{"compound": "AlN", "system": "Li at the Al position (Li_Al), charge 0, spin 1, about Cs symmetry, nucleus: Al with 4 N at 1.87 to 1.89 Å, 1.89 Å from the atom with the most spin, mean of 2 alike", "method": "DD-PBE0 on HSE06 geometries", "remark": "the isotropic part lacks core polarization", "a_iso(²⁷Al) [MHz]": -13.8, "²⁷Al dipolar hyperfine coupling b (A∥ = a_iso + 2b) [MHz]": 0.62}